## pristine α-Al₂O₃(0001), surface Al atom (bonded to 3 O, and to N of the adsorbate; 0.3 Å above the adsorbate-free surface's top heavy atom) beside intact adsorbed SiH2(NMe2)2, coverage 0.73 per nm²
r2SCAN ΔSCF on r2SCAN+rVV10 geometries results
remark: its lab check passed, but had no case like this; partly dissociated, with a bond stretched by over 18%; its calibration, in a metal, may not carry over; a bond of the surface opens
core-level Al 2p3/2 binding energy (from the vacuum level of the adsorbate-free surface, calibrated to one measured line): 77.83 eV